Calculated properties

When θ-Al₂O₃ (applied [100]–[010] shear of +3.38%) is calculated with PBEsol, the directionally averaged hole effective mass (harmonic mean) is 4.248 m_e, the E_strain is 4.049 meV atom⁻¹ and the shear stress τ is 4.070 GPa.
We ran rVV10 on C₆H₄BBrO₂ [C2/c, No. 15] (-2.25% biaxial strain parallel to (001), zero out-of-plane strain) and found that its electron band mass is 1.34 m_e.
When K₂HgSiTe₄ [I-42m, No. 121] (+1.5% [001] uniaxial strain) is calculated with HSE06, the computed bandgap is 1.61 eV.
We ran r2SCAN on V₅Se₄ [I4/m, No. 87] (at 12 GPa) and found that its volume change is -8.160 %.